[RPBE on rescaled r2SCAN geometries] orthorhombic NiSi in Pnma, freestanding 0.77-nm-thick (100)-oriented thin film, 12 atomic layers, Si termination top and bottom, bulk-truncated d_12(Si–Ni) = 0.87 Å, ordered O adatoms (5.4 nm⁻²) on the top face only: density of states at the Fermi energy per conductor atom = 0.405 states/(eV atom)
[PBEsol + non-self-consistent spin-orbit coupling on rescaled r2SCAN geometries] cubic Ag in Fm-3m, freestanding NW (wire axis ∥ [111], D = 0.47 nm), 7-atom repeat unit (remark: run without spin, though it may be magnetic): N(E_F) = 0.997 states/(eV atom)
[r2SCAN] tetragonal MoSi2 in I4/mmm, freestanding 0.91-nm-thick (110)-oriented thin film, 4 monolayers: N(E_F) = 0.308 states/(eV atom)
[PBEsol on rescaled r2SCAN geometries] orthorhombic TiSi2 in Fddd, freestanding NW (wire axis ∥ [001], D = 1 nm), a shortest and c longest, Ti16Si32 per period, 48 atoms in total (remark: partly reconstructed from the ideal cut; functionals differ widely on its moments): N(E_F) = 0.614 states/(eV atom)
[PBEsol] CuAl2 in I4/mcm, randomly placed interstitial C atoms, 11.9 per 100 lattice sites: N(E_F) = 0.25 states/(eV atom)
[r2SCAN] cubic Rh in Fm-3m, freestanding 0.94-nm-thick (110)-oriented thin film, 7 monolayers (remark: magnetic here, unlike the bulk, perhaps spuriously; functionals differ widely on its moments; another spin state competes): N(E_F) = 1.43 states/(eV atom)
[RPBE on rescaled r2SCAN geometries] NiAl in Pm-3m, free-standing 1.82 nm thick (110) film, 9 atomic layers, with 8.6 N atoms/nm² adsorbed in an ordered layer on the top face: density of states at the Fermi energy per conductor atom = 0.446 states/(eV atom)
[r2SCAN on PBEsol geometries] tetragonal Zr2Si in I4/mcm, randomly distributed Si vacancies, concentration 19% on the silicon sublattice, 6.2 per 100 sites overall: N(E_F) = 0.54 states/(eV atom)
[r2SCAN] MoP in P-6m2, free-standing 2.39 nm thick (0001) film, 15 atomic layers, both faces Mo-terminated: N(E_F) = 0.485 states/(eV atom)
[PBEsol on rescaled r2SCAN geometries] Cu in Fm-3m, free-standing 0.57 nm diameter [111] nanowire, 14 atoms per repeat: N(E_F) = 0.478 states/(eV atom)
[r2SCAN on PBEsol geometries] WSi2 in I4/mmm, randomly placed Si atoms on W sites, 12.2 per 100 lattice sites, or 37% of the W sites (remark: the lattice partly rebuilt itself on relaxing): N(E_F) = 0.28 states/(eV atom)
[r2SCAN on PBEsol geometries] Ru65P35 with an amorphous structure, melted and then quenched (remark: a learned potential made the glass): electronic density of states at the Fermi energy = 0.65 states/(eV atom)
[r2SCAN on PBEsol geometries] cubic CoSi2 in Fm-3m, random distribution of interstitial hydrogen, concentration of 2.9 per 100 host sites: N(E_F) = 0.28 states/(eV atom)
[PBEsol on rescaled r2SCAN geometries] tetragonal TiAl in P4/mmm, freestanding 0.42-nm-thick (110)-oriented thin film, 3 atomic layers thick, Al-terminated on both sides, indices refer to the four-atom unit cell: N(E_F) = 0.616 states/(eV atom)
[r2SCAN on PBEsol geometries] RhAl in Pm-3m, randomly placed Rh vacancies, 11.8 per 100 lattice sites, or 24% of the Rh sites: N(E_F) = 0.25 states/(eV atom)
[LDA on PBEsol geometries] cubic Mo in Im-3m, random distribution of interstitial carbon, concentration of 6.0 per 100 host sites: N(E_F) = 0.68 states/(eV atom)
[LDA on PBEsol geometries] cubic OsAl in Pm-3m, randomly distributed Os vacancies, concentration 12% on the osmium sublattice, 6.1 per 100 sites overall: N(E_F) = 0.67 states/(eV atom)
[RPBE on rescaled r2SCAN geometries] cubic Al3Sc in Pm-3m, freestanding 1.02-nm-thick (100)-oriented thin film, 5 atomic layers thick, Al-terminated top and bottom, top side covered with 6 ordered O adatoms per nm²: density of states at the Fermi energy per conductor atom = 0.302 states/(eV atom)
[PBEsol on rescaled r2SCAN geometries] cubic CoSi in P213, freestanding 0.44-nm-thick (100)-oriented thin film, 8 atomic planes, top and bottom Co/Si-terminated and truncated 0.87 Å above the next Co/Si plane (remark: the relaxation wasn't fully converged; functionals differ widely on its moments): N(E_F) = 0.456 states/(eV atom)
[LDA on PBEsol geometries] RuAl in Pm-3m, randomly placed Mo atoms on Al sites, 6.1 per 100 lattice sites, or 12% of the Al sites: N(E_F) = 0.66 states/(eV atom)
[r2SCAN] cubic TiN in Fm-3m, freestanding 3.06-nm-thick (111)-oriented thin film, atomic layers: 25, termination: Ti on both faces (remark: magnetic here, unlike the bulk, perhaps spuriously): N(E_F) = 0.419 states/(eV atom)
[PBEsol + non-self-consistent spin-orbit coupling on rescaled r2SCAN geometries] tetragonal TaP in I41md, freestanding NW (wire axis ∥ [100], D = 0.6 nm), modeled as a periodic Ta3P3 cell of 6 atoms: N(E_F) = 0.558 states/(eV atom)
[r2SCAN on PBEsol geometries] Rh80O20 with an amorphous structure, melted and then quenched (remark: a learned potential made the glass): electronic density of states at the Fermi energy = 1.2 states/(eV atom)
[r2SCAN on PBEsol geometries] Ir65N35 with an amorphous structure, melted and then quenched (remark: some light atoms bonded to each other; partly a metal with trapped N2 molecules; its elements have begun to separate, so it may depend on the cell's size; not fully relaxed; a learned potential made the glass): electronic density of states at the Fermi energy = 0.67 states/(eV atom)
[PBEsol] tetragonal W2N in I41/amd, randomly distributed C_N substitutional defects, concentration 9% on the nitrogen sublattice, 3.1 per 100 sites overall: N(E_F) = 0.55 states/(eV atom)
[r2SCAN] cubic Ta in Im-3m, freestanding 0.47-nm-thick (110)-oriented thin film, 2 monolayers: N(E_F) = 1.62 states/(eV atom)
[PBEsol] cubic Pt in Fm-3m, freestanding NW (wire axis ∥ [100], D = 1.01 nm), 21-atom repeat unit: N(E_F) = 1.89 states/(eV atom)
[RPBE on rescaled r2SCAN geometries] cubic NiSi2 in Fm-3m, freestanding 0.76-nm-thick (110)-oriented thin film, 4 monolayers: N(E_F) = 0.380 states/(eV atom)
[PBEsol on rescaled r2SCAN geometries] cubic Ir in Fm-3m, freestanding 1.16-nm-thick (100)-oriented thin film, slab of 6 atomic layers, ordered H adlayer (6.7 atoms/nm²) on the top surface: density of states at the Fermi energy per conductor atom = 0.971 states/(eV atom)
[PBEsol] Co35Al65 with an amorphous structure, melted and then quenched (remark: a learned potential made the glass): electronic density of states at the Fermi energy = 0.50 states/(eV atom)
[LDA on PBEsol geometries] ZrSi2 in Cmcm, randomly placed Si atoms on Zr sites, 2.9 per 100 lattice sites, or 9% of the Zr sites (remark: many defects may have changed form on relaxing): N(E_F) = 0.19 states/(eV atom)
[r2SCAN on PBEsol geometries] AuAl in P21/m, antisite disorder, long-range order parameter 0.76, where 1 is ordered and 0 random (remark: the perfect host distorts too; a cell changed shape, which a film might not allow): N(E_F) = 0.23 states/(eV atom), E − E_perfect per atom = 0.091 eV/atom